CoNiGeSi (010) surface (Pmn2_1, No. 31), 5.3 Å thick by DFT (LDA) → work function Φ 4.74 eV
Ge2SnN4 (Pm) by DFT-PBE (remark: doubtful) → harmonic mean of the directional hole effective masses 4.612 m_e
TaMoSe4 (P-6m2, No. 187), neutral Mo_Ta, 24-atom simulation cell, with respect to the elemental phases by rev-vdW-DF2 (remark: doubtful: it includes the strain energy of another functional's geometry) → energy of formation 0.35 eV
Al3NPAs (11-20) surface (P3m1, No. 156), 7.3 Å thick by DFT-r2SCAN → mean nearest-neighbour (NN) spacing 2.100 Å, film thickness t from the outermost nuclear positions 6.572 Å, shortest interatomic distance 1.809 Å